Formula & Symmetry & Method & VB1–VB2 splitting [eV] \\
\hline
tetragonal KBS2O8 & P4/ncc & r²SCAN & 0.00 \\
trigonal Na3H2F & P-3m1 & r²SCAN & 0.00 \\
monoclinic DyAg(C2O4)(SO4)·H2O & C2/m & r2SCAN+rVV10 & 0.02 \\
antifluorite Li2S & Fm-3m & r²SCAN & 0.00 \\